Computed values

According to r2SCAN, interstitial Si at the 90° Shockley partial in Si (space group Fd-3m, no. 227) (Burgers vector 1/6⟨112⟩, line along ⟨110⟩, glide plane (111), core structure: glide set, with the single-period reconstruction, one defect per 15.4 Å of line) has a lowest-energy site to core center distance (q = 0) of 0.8 angstrom and a percentage excess in Voronoi volume, in the pristine core, at its preferred site in charge state 0 of 1.8 %. According to r2SCAN, the Ge vacancy at the 90° Shockley partial in Ge (space group Fd-3m, no. 227) (Burgers vector 1/6⟨112⟩, line along ⟨110⟩, glide plane (111), core structure: glide set, with the single-period reconstruction, one defect per 16.1 Å of line) has a lowest-energy site to core center distance (q = -1) of 1.6 angstrom and a percentage excess in Voronoi volume, in the pristine core, at its preferred site in charge state -1 of -0.6 %.